r2SCANh run on Be1 Cu2 Ge1 S4 (space group I-42m) finished: calculated band gap = 1.4 eV
r2SCAN run on Sr2PtGa3 intermetallic (space group P-6m2) finished: calculated band gap = 0.0 eV